Calculated properties

r2SCAN+rVV10 predicts that orthorhombic antipolar HfO$_2$ (space group No. 61, Pbca) containing erbium on 6.25% of its cation sites and charge-balancing oxygen vacancies on 1.56% of its O sites (-2% biaxial strain relative to the polar phase's (111) plane, lowest-energy orientation for this phase, one Hf$_{30}$Er$_2$O$_{63}$ SQS cell) (remark: not checked against measurements; 4f levels left out) has a computed energy band gap (counting any defect levels) of 4.4 eV.
DFT (r2SCAN) predicts that Zr migration by the vacancy mechanism in NbAl3 (I4/mmm) (on Al's site, paired with a vacancy of Al, rich limits set by the pure elements or spontaneous vacancies, ignoring other compounds) (remark: this method missed its lab check; diffusion in real samples may be far faster) has an activation energy for diffusion including vacancy formation in the niobium-rich limit of 3.08 eV and an activation energy for diffusion including vacancy formation in the aluminum-rich limit of 3.72 eV.
DFT (r2SCAN) gives an In atom (bonded to 5 O; 3.11 Å from the defect) at an O vacancy (charge +2; the missing O was bonded to 2 In and 1 Ga; nearest metals Ga at 2.1 Å, In at 2.2 Å, In at 2.3 Å, In at 3.1 Å and Zn at 3.4 Å) in a-InGaZnO (In:Ga:Zn = 3:1:1) (remark: such values missed their lab check, which had only other elements; a learned potential made the glass) a ¹¹⁵In NMR quadrupolar coupling parameter C_Q of -126 MHz and an EFG tensor asymmetry of 0.85.
detailed balance with unit sticking on optB88-vdW//rev-vdW-DF2 gives SiCl$_4$ on the Si-terminated ZrSi$_2$(021) surface (axes c < a < b) (remark: the same calculation in rev-vdW-DF2 missed its lab check on binding energies) a log10 of the desorption rate constant in s⁻¹ at 200 °C of 11.2, a log10 of the desorption rate constant in s⁻¹ at 300 °C of 11.9 and a log10 of the desorption rate constant in s⁻¹ at 400 °C of 12.4.
optB88-vdW//rev-vdW-DF2 gives the reaction H2* → 2 H* on Al-terminated γ-TiAl(110) precovered with 7.3 I per nm² (1.37 nm² cell) (remark: the same calculation in rev-vdW-DF2 missed its lab check on clean surfaces' barriers; the surface itself rearranges; the layer rearranges into a lower form than its reference; an adsorbed state may be short-lived; counts from the reactant's rearranged layer; the search may have missed a lower arrangement of the layer; may include a further rebuilding of the surface; the saddle is mainly another motion than the bond's breaking) an activation barrier relative to the adsorbed reactant of 0.89 eV and a reverse barrier referenced to the products adsorbed separately of 2.63 eV.
ωB97X-D3(BJ) gives the protolytic elimination of HCl from WCl$_5$ + HBr to form WBrCl$_4$ in the gas phase an entropy of reaction at 298 K and 1 bar of 5.5 J/(mol K) and a zero-point energy correction to the reaction enthalpy of 0.8 kJ/mol.
r2SCAN+rVV10//rev-vdW-DF2 gives *CHCHCCHCHCHCCH → *CHCHCCHCHCHCC + *H over Rh(100) (remark: the same calculation in rev-vdW-DF2 missed its lab check) an activation barrier relative to the adsorbed reactant of 0.80 eV.
r2SCAN with half a core hole gives an O atom (neighbours In at 2.08 Å (which has 6 O), In at 2.15 Å (6 O), In at 2.17 Å (6 O), In at 2.59 Å (6 O)) in amorphous oxide of In and Zn in the atomic ratio 1:1 (pristine structure from quench run 5, 1 eV line broadening, absolute energy scale set by the measured peak of ZnO) (remark: such values missed their lab check; a learned potential made the glass) an oxygen K-edge photoabsorption onset (defined by σ reaching 0.25 Mb) of 530.98 eV, a normalized first moment of the O K-edge XAS spectrum over 528–548 eV of 538.34 eV, an E$_{peak}$ (O K-edge XAS, peak 1 of 4) of 532.9 eV, an E$_{peak}$ (O K-edge XAS, 2nd of 4 peaks) of 537.9 eV, a position of the 3rd of 4 oxygen K-edge X-ray absorption peaks of 543.6 eV and a 4th peak energy in O K-XANES (of 4 peaks) of 546.2 eV.
DFT (r2SCAN) predicts that an O atom (bonded to 2 In and 1 Zn; 3.67 Å from the defect) at interstitial H (charge -1; as H on metal; nearest metals Zn at 1.7 Å, In at 1.9 Å, Zn at 2.9 Å, Zn at 3.4 Å and Ga at 3.5 Å) in a-InGaZnO (In:Ga:Zn = 2:1:3) (remark: such values missed their lab check; a learned potential made the glass; usually not the lowest form at this charge; includes a lasting rearrangement of the glass) has a NQCC C_Q for ¹⁷O of -4.98 MHz and an EFG tensor asymmetry of 0.73.
PBE0-D3(BJ) on a saddle from the learned potential OrbMol-v2 predicts that the gas-phase oxidative addition Pt(CH3)2 + PH3 → PtH(CH3)2(PH2) (remark: not checked against measurements; DFT didn't confirm this saddle; strong spin-orbit coupling is left out) has a TS electronic energy relative to the isolated reactants (singlet surface, step 2 of 2) of -21.1 kJ/mol.
r2SCAN molecular dynamics predicts that the recoil ejection of O from the surface of initially clean Al(111) with 10.9 O atoms added per nm² (O sitting 0.02 Å below the top atom, 3-fold coordinated to substrate Al, kicked straight out along the normal, lateral cell area 0.83 nm², 0 K) (remark: this method missed its lab check on differences between elements' cohesive energies) has a recoil ejection threshold of 10.6 eV and a recoil-threshold to frozen-atom-removal energy ratio of 1.25.
DD-PBE0 on HSE06 geometries gives Hf-site Al paired with Hf-site Ta ($\mathrm{Al_{Hf}}$–$\mathrm{Ta_{Hf}}$) in m-HfO$_2$ (charge +1, spin 1/2, about C1 symmetry, nucleus: O with 1 Al at 1.84 Å and 2 Hf at 2.04 to 2.14 Å, 2.64 Å from the atom with the most spin) (remark: a lower, rearranged state exists) an isotropic ¹⁷O hyperfine constant A$_{iso}$ of -8.51 MHz, a ¹⁷O dipolar hyperfine coupling T (A∥ = a$_{iso}$ + 2T) of -8.18 MHz, an oxygen-17 quadrupole coupling constant (QCC) of -1.18 MHz and a site spin magnetisation (Voronoi-cell integration) of 0.046 electrons.
a mean-field microkinetic model on r2SCAN+rVV10//rev-vdW-DF2 (worse than guessing on published processes) predicts that thermal atomic layer deposition of Mo on Mo(111) from Mo(C$_6$H$_6$)$_2$ and H$_2$O, with Mo(C$_6$H$_6$)$_2$ dosed first (doses: 10 Pa for 2 s then 100 Pa for 10 s, with 5 s purges) (remark: this model missed its lab check; the model has no sink for the precursor's carbon, so any that stays limits growth; saturation is unsure, as dense layers rebuild the surface; self-limited growth) has a net Mo growth per cycle at 400 °C of 1.6 atoms/nm².
r2SCAN+rVV10 predicts that the band of the symmetric C-H stretch of CH3 bonded to Si (3 modes per cell) at the reacting site before the step O-SiMe3* + Sn(NMe2)4 → O-Sn(NMe2)3* + SiMe3(NMe2) (earlier: SiMe3(NMe2) binds at O-H and loses NMe2 as HNMe2) on α-cristobalite SiO$_2$(101) with a single-silanol density of 4.9 nm⁻² (cell area 1.6 nm²) (remark: such values missed their lab check in r2SCAN+rVV10) has an intensity-weighted harmonic frequency ΣI_iω_i/ΣI_i of 3008 cm^-1, an anharmonicity-corrected wavenumber (Morse model) of 2882 cm^-1 and a harmonic vibrational frequency upon H-to-D isotopic substitution of 2162 cm^-1.
DFT (r2SCAN) gives a Zn monovacancy paired with H in an interstitial position ($\mathrm{V_{Zn}}$–$\mathrm{H_{i}}$) in zinc blende SeZn (defect charge -1, point group C3v) a H–Se bond length at the defect (64-site supercell, single k-point) of 1.480 Å and a net integrated spin magnetization of 0 μ_B.
HSE06-D3//r2SCAN+rVV10 predicts that HNMe2 adsorbed on β-Si3N4(0001) with 6.0 Si-H and 6.0 NH per nm² (coverage 0.67 per nm², intact) (remark: not checked against measurements) has a ΔE$_{ads}$ (negative means binding) of -0.54 eV.
binary-encounter-Bethe (BEB) theory on G0W0 levels//ωB97X-D3(BJ) gives gaseous butyrolactone (name: γ-butyrolactone) (remark: not checked against measurements) an electron collisional ionisation rate coefficient in a Maxwellian plasma with kT_e = 2 eV of 1.4e-16 m³/s, an electron collisional ionisation rate coefficient in a Maxwellian plasma with kT_e = 3 eV of 1.4e-15 m³/s, an electron collisional ionisation rate coefficient in a Maxwellian plasma with kT_e = 5 eV of 1.2e-14 m³/s and an electron collisional ionisation rate coefficient in a Maxwellian plasma with kT_e = 10 eV of 7.1e-14 m³/s.
r2SCAN+rVV10 predicts that the reaction Al-O + HF → Al-F + H-O of one molecule with one Al-O bond in MgAl$_2$O$_4$ in non-crystalline form (at one 1.84 Å bond picked for a low transition state, with the attacked Al bonded to 5 O, and the leaving O to 2 Al and 1 Mg at angles of 94° and 141° to the bond, at the transition state) (remark: a learned potential made the glass; the attacked bond doesn't fully break) has a QTAIM charge of the attacked Al center of 2.49 e, a q$_{Bader}$(leaving O) of -1.63 e, a Bader charge of the molecule-derived F of -0.83 e and a partial charge (Bader) on the transferred H of 0.76 e.
DFT (r2SCAN) gives a Ga atom (bonded to 4 O; 2.72 Å from the defect) at interstitial H (charge -1; as H on metal; nearest metals Ga at 1.5 Å, Ga at 2.7 Å, Ga at 2.8 Å, Ga at 2.9 Å and Ga at 3.1 Å) in amorphous oxide of In and Ga in the atomic ratio 1:5 (remark: such values missed their lab check; a learned potential made the glass; usually not the lowest form at this charge; the sign means little, as η is near 1) a ⁷¹Ga C_Q of -17.0 MHz and an EFG tensor asymmetry of 0.90.
DFT (r2SCAN) predicts that Y-site Cu ($\mathrm{Cu_{Y}}$) in C-type O$_3$Y$_2$ (charge state -2, at the Y site coordinated by 6 O at 2.25–2.33 Å) has an O Bader charge (one atom, 2.0 Å from the defect center) of -1.38 e, an O Bader charge (one atom, 2.1 Å from the defect center) of -1.39 e, an O Bader charge (one atom, 2.4 Å from the defect center) of -1.42 e, an O Bader charge (one atom, 2.6 Å from the defect center) of -1.44 e, an O Bader charge (one atom, 3.0 Å from the defect center) of -1.44 e and an O Bader charge (one atom, 3.1 Å from the defect center) of -1.43 e.
HSE06 on r2SCAN geometries predicts that an O atom (bonded to 2 In and 1 Ga; to 3 In and 1 Ga without the defect; 2.94 Å from the defect) at interstitial H (charge -1; as a hydroxyl; nearest metals Ga at 2.3 Å, Ga at 2.6 Å, In at 2.6 Å, Ga at 2.7 Å and In at 2.7 Å) in amorphous In-Ga oxide (In:Ga = 1:1) (remark: such values missed their lab check; a learned potential made the glass; metals trap two of the electrons, and in HSE06 such forms are almost never as stable as charge +1; includes a lasting rearrangement of the glass) has a NQCC C_Q for ¹⁷O of 4.15 MHz.
PBE0-D3(BJ) gives the gas-phase reaction AlMeCl2 + H2O → AlCl2(OH) + CH4 (remark: not checked against measurements) a reaction entropy at 298 K and 1 bar of -22 J/(mol K).
DFT (r2SCAN) gives Bi on Sc's site in cubic Sc2O3 (Ia-3) (on the 8a site with 6 O neighbours at a mean 2.12 Å) a Bader charge on Bi for defect charge state q = +2 of 2.63 e, a Bader charge on Bi for defect charge state q = 0 of 1.93 e and a Bader charge on Bi for defect charge state q = -2 of 0.95 e.
r2SCAN-D4//ωB97X-D3(BJ) predicts that an intermediate species formed as Mo(CH$_2$CHCH$_2$)$_4$ and HI undergo gas-phase protonolysis to Mo(CH$_2$CHCH$_2$)$_3$I and CH$_3$CHCH$_2$ (spin singlet, having only the reactant's Mo-C and the product's H-C among the reacting bonds) (remark: not checked against measurements) has an enthalpy relative to the separated reactants at 298 K of 19.5 kJ/mol.
DFT (r2SCAN) gives a Zn atom (bonded to 4 O; 2.37 Å from the defect) at interstitial H (charge -1; as a hydroxyl; nearest metals Zn at 2.4 Å, Zn at 2.5 Å, In at 2.7 Å, In at 3.0 Å and Zn at 3.1 Å) in a-InGaZnO (In:Ga:Zn = 5:1:3) (remark: such values missed their lab check; a learned potential made the glass; it may ionize in a larger cell; metals trap two of the electrons, and in HSE06 such forms are almost never as stable as charge +1; the sign means little, as η is near 1) a ⁶⁷Zn quadrupole coupling C_Q (eQV_zz/h) of -20.8 MHz and an EFG tensor asymmetry of 0.96.
rev-vdW-DF2//r2SCAN+rVV10 gives the reaction C(CH3)3* → H* + CH2C(CH3)2(g) (β-hydride elimination; the group's β H atom goes to a surface P atom that is bonded to its site) at two bonded surface atoms (In-C(CH3)3 and bare P) on otherwise clean InP(110) surface (1.47 nm² surface cell) (remark: not checked against measurements) an overall reaction energy, products separated of 0.81 eV.
rev-vdW-DF2 on r2SCAN+rVV10 geometries gives the reaction Al-O + HCl → Al-Cl + H-O of one molecule with one Al-O bond in Al$_2$SiO$_5$ in non-crystalline form (for one 1.81 Å bond chosen as representative, with 4 O around the Al under attack and 1 Si plus 2 Al around the leaving O, at 112° and 122° to the bond) (remark: barely checked against measurements; a learned potential made the glass; other bonds change too; probably about 0.2 eV too low, to judge by coupled cluster on molecules; the search is unsure in glasses with a metal; includes the molecule's move from another atom, where it may react more easily) an activation energy E$_a$ from the lowest-energy pre-reaction state at the bond of 1.99 eV.
TASK predicts that a near-interface H interstitial at Al$_2$SiO$_5$ on GaN(0001) (5.1 Å from interface 2 toward the GaN bulk, N-polar GaN(000$\bar{1}$) in contact with Al$_2$SiO$_5$, +1 charge state bonded to 1 N, -1 charge state bonded to 3 Ga) (remark: one site in one model; the same calculation in HSE06 missed its lab check) has a defect effective U parameter centered on charge state 0 of -2.59 eV.
PBE0-D3(BJ)/SMD//B3LYP-D4 with no outer waters gives the binding of C$_7$H$_6$O$_3$ to aqueous [TaO(OH)$_4$(H$_2$O)]⁻, giving [TaO(C$_7$H$_4$O$_3$)(OH)$_2$(H$_2$O)]⁻ with release of 2 H$_2$O (ligand, in any protonation state: salicylate) (remark: not checked against measurements, and ωB97M-V/SMD's mean absolute error on binding constants is 9.3 log units) a log K at 25 °C of 10.1.
r2SCAN with HSE06 band edges gives Zn-site Ir ($\mathrm{Ir_{Zn}}$) in wurtzite OZn (P6$_3$mc) (under the most favourable growth conditions for the dopant, Δμ_Ir = 0 eV and Δμ_Zn = -1.86 eV relative to the elemental phases) (remark: not checked against measurements) a defect formation energy at the valence band maximum (q = +1) of 1.55 eV.
DFT (r2SCAN) predicts that Si-doped InAlP$_2$ (P-4m2, 6.25% of In sites substituted, 6.8×10²⁰ cm⁻³) (neutral dopants arranged periodically in an ordered alloy, fixed undoped r2SCAN cell, without spin-orbit interaction) (remark: not checked against measurements) has a free-electron count per dopant of 1.
hybrid DFT (HSE06) gives missing O atom near the interface of a SiO$_2$ film on Si(110) (5.1 Å from interface 1 on the amorphous SiO$_2$ side, bonded to 2 Si atoms, E$_F$ at the valence-band top of Si, relative to molecular O$_2$) (remark: one site in one model; not checked against measurements) a formation energy of the defect with charge q = 0 of 5.45 eV.